Computed values

Al2Se3 (aluminium selenide), thin (110)-oriented layer, about 7 Å thick, with Te for the outermost Se by mBEEF → E_vac − E_CBM 3.6 eV
AuAgCu2 (Pmmm, #47), neutral silver on the copper site, 32-atom cell by LDA → DOS within ~0.4 eV of EF 0.266 states/eV per atom